{"compound": "bare Cu(100) with adsorbed AlMe2Cl", "system": "not dissociated, surface concentration 0.99E14 cm-2", "method": "vdW-DF2", "remark": "the same calculation in r2SCAN+rVV10 missed its lab check", "adsorption energy relative to half a free dimethylaluminum chloride molecule, [AlMe2Cl]2 [eV]": -0.10}
{"compound": "clean AlAs(110)", "system": "reaction As2(g) → As2* (adsorption of a growth species), 1.36 nm² cell", "method": "r2SCAN+rVV10", "remark": "not checked against measurements", "adsorption energy Ead (more negative means stronger binding) [eV]": -1.49}
{"compound": "AlMe2Cl adsorbed on bare Si(100), with buckled dimers (p(2×2))", "system": "not dissociated, surface concentration 0.85E14 cm-2", "method": "rev-vdW-DF2//r2SCAN+rVV10", "remark": "the same calculation in r2SCAN+rVV10 missed its lab check; partly dissociated, with a bond stretched by over 18%; at best metastable, as a reacted form is lower in r2SCAN+rVV10", "adsorption energy relative to half a free dimethylaluminum chloride molecule, [AlMe2Cl]2 [eV]": -1.16}
{"compound": "AlCl3 on the clean wurtzite ZnO(10-10) surface", "system": "not dissociated, surface concentration 0.75E14 cm-2", "method": "rev-vdW-DF2//r2SCAN+rVV10", "remark": "not checked against measurements", "adsorption energy using one-half the total energy of free Al2Cl6 as the zero [eV]": -2.68}
{"compound": "AlMe2Cl adsorbed on a free monolayer of MoS2, with one top S in 16 missing", "system": "not dissociated, surface concentration 0.72E14 cm-2", "method": "HSE06-D3//r2SCAN+rVV10", "remark": "not checked against measurements", "adsorption energy relative to half a free dimethylaluminum chloride molecule, [AlMe2Cl]2 [eV]": -0.27}
{"compound": "adatom of sulfur on the (111)-oriented aluminum surface", "system": "2.0 × 10¹⁴ S atoms/cm², lowest-energy position", "method": "BEEF-vdW on rescaled rev-vdW-DF2 geometries", "remark": "the same calculation in rev-vdW-DF2 missed its lab check on pure metals", "S adsorption energy E_ads referenced to gas-phase H2S minus H2 (negative values are exothermic) [eV]": -1.78}
{"compound": "AlMe3 adsorbed on amorphous HfO2 with 6.7 F per nm²", "system": "not dissociated, surface concentration 0.84E14 cm-2", "method": "ωB97M-V//r2SCAN+rVV10", "remark": "not checked against measurements; one small patch, and a learned potential made the glass; the surface is metastable, as it has a lower form", "adsorption energy with respect to half a free trimethylaluminum dimer [eV]": -1.27}
{"compound": "AlCl3 adsorbed on amorphous Al2O3 with 7.2 F per nm²", "system": "coverage 0.90 per nm², intact", "method": "HSE06-D3//r2SCAN+rVV10", "remark": "not checked against measurements; one small patch, and a learned potential made the glass; the surface is metastable, as it has a lower form; a bond of the surface opens", "adsorption energy using one-half the total energy of free Al2Cl6 as the zero [eV]": -1.33}
{"compound": "BH3 adsorbed on the clean NiSi(010) surface, indexed in the Pnma setting with b shortest", "system": "not dissociated, surface concentration 0.89E14 cm-2", "method": "vdW-DF2", "remark": "not checked against measurements; the thin slab distorts; the surface is metastable, as it has a lower form", "adsorption energy using one-half the total energy of free B2H6 as the zero [eV]": -0.09}
{"compound": "one HCl molecule on free-standing monolayer h-BN with a ten-atom hole (two fused rings) whose 8 rim atoms each carry one H", "system": "the relaxed defect's two sides differ, and one is called the upper", "method": "HSE06-D3(BJ) on r2SCAN+rVV10 geometries", "remark": "r2SCAN+rVV10 missed its lab check on the few such cases measured", "adsorption energy (in its physisorption well on the upper side, negative if bound) [eV]": -0.213, "adsorption energy (in its physisorption well on the way out below, negative if bound) [eV]": -0.207}
{"compound": "one H2O molecule on free-standing nanoporous graphene (one C6 ring removed, 6 edge atoms each passivated by one H)", "method": "HSE06-D3(BJ) on r2SCAN+rVV10 geometries", "remark": "r2SCAN+rVV10 missed its lab check on the few such cases measured", "adsorption energy E_ads in the physisorbed state (negative when bound) [eV]": -0.300}
{"compound": "adsorbate-free GaN(10-10)", "system": "reaction GaH(g) → GaH* (adsorption of a growth species), cell cross-section 1.32 nm² parallel to the surface", "method": "r2SCAN+rVV10", "remark": "not checked against measurements", "adsorption energy Ead (more negative means stronger binding) [eV]": -2.64}
{"compound": "AlCl3 adsorbate on an AlN(10-10) slab whose top Al each carry one F and whose top N each carry one H", "system": "not dissociated, surface concentration 1.08E14 cm-2", "method": "ωB97M-V//r2SCAN+rVV10", "remark": "not checked against measurements", "adsorption energy using one-half the total energy of free Al2Cl6 as the zero [eV]": -0.73}
{"compound": "atomic C on the stepped Ir(211) surface", "system": "1.4 × 10¹⁴ C atoms/cm², lowest-energy position", "method": "BEEF-vdW on rescaled rev-vdW-DF2 geometries", "remark": "the same calculation in rev-vdW-DF2 missed its lab check on pure metals", "adsorption energy E_ads of C referenced to CH4(g) − 2 H2(g) (negative when exothermic) [eV]": 1.31}
{"compound": "bare c(4×4)β-reconstructed GaAs(001) surface", "system": "reaction As4(g) → As4* (adsorption of a growth species), cell cross-section 1.28 nm² parallel to the surface", "method": "r2SCAN+rVV10", "remark": "not checked against measurements", "adsorption energy Ead (more negative means stronger binding) [eV]": -0.58}
{"compound": "lone HCl molecule on a substrate-free, pristine SiO2 sheet with the hexagonal bilayer structure", "method": "RPBE-D3(0) on r2SCAN+rVV10 geometries", "remark": "r2SCAN+rVV10 missed its lab check on the few such cases measured", "adsorption energy E_ads in the physisorbed state (negative when bound) [eV]": -0.205, "E(in-pore minimum) − E(sheet) − E(free gas) [eV]": 0.18}